First-principles data

LaSn in Pm-3m was studied in RPA@r2SCAN (remark: doubtful: it includes the strain energy of another functional's geometry), where its enthalpy of formation equals -0.6 eV per atom.
Within mBEEF, InBiS<sub>2</sub> in C2/c (remark: doubtful: it includes the strain energy of another functional's geometry) is found to have an enthalpy of formation of -0.4 eV per atom.